Simulation summary

| crystal | system | method | remark | potential energy V (zero for the slab at rest with the projectile far away) [eV] |
|---|---|---|---|---|
| clean Si(100) surface with the p(2×2) buckled-dimer reconstruction | one impact of a neutral 50 eV Ar atom, incident at 30° from the normal, on a line that passes 0.69 Å from Si at the top and 1.27 Å from Si 1.4 Å below the top, slab at 0 K, at the moment of the greatest force on the projectile | PBEsol on r²SCAN geometries | not checked against measurements; one trajectory, not a mean | 16.41 |